DFT results

orthorhombic NaBaCdAs2 (#47) | hybrid DFT (HSE06) | formation energy per atom: -0.7 eV atom⁻¹
Cs2InNbSe4 (I-42m) | r2SCAN+rVV10 | formation energy per atom: -1.1 eV atom⁻¹